Within SevenNet-l3i5 (machine-learned potential), potassium tellurate(VI) (space group I4/mmm, no. 139) is found to have an enthalpy of formation of -1.39 eV per atom.